Simulation summary

When the aqueous cleavage of the Si-O bond of SiF2-O in the ring SiF2O(SiH2O) (a cluster model of strained SiO2) by H3PO4 (3 further explicit waters, etchant at 1 mol/L, associative path) is calculated with PBE0-D3(BJ)/SMD//B3LYP-D4 (remark: this method missed its lab check), the Gibbs energy of the fourth intermediate relative to the separated reactants (adduct, 25 °C) is -17.9 kJ/mol, the Gibbs energy of the fifth transition state relative to the separated reactants (Si-O breaks, 25 °C) is -12.2 kJ/mol and the Gibbs energy of the product complex relative to the separated reactants (25 °C) is -101.4 kJ/mol.